DFT results

CsCl-type CoHf
functional: DFT-r2SCAN
remark: not the ground state; without LO-TO splitting
highest optical phonon frequency at Γ: 181 cm^-1

RuGa2 (space group Fddd)
functional: DFT (LDA)
remark: without LO-TO splitting
highest optical phonon frequency at Γ: 300 cm^-1